{"compound": "calcium aluminum fluoride CaAlF6", "space_group": "#225", "method": "PET-MAD-S 1.6 (machine-learned potential)", "lowest optical phonon at the zone centre (negative if imaginary) [cm⁻¹]": -45.59}
{"compound": "intermetallic ScRhAu2", "space_group": "#123", "method": "TPSS", "density of states within about 0.2 eV of the Fermi level [states/eV per atom]": 0.172}
{"compound": "intermetallic Mn2Mo", "space_group": "#69", "method": "PBEsol", "net magnetic moment [μB/atom]": 0.79}
{"compound": "ordered Cd0.125Hg0.375Zn0.5Te", "space_group": "#156", "method": "PET-OMat-S+D3(BJ) (machine-learned potential)", "formation energy [eV/atom]": -0.25}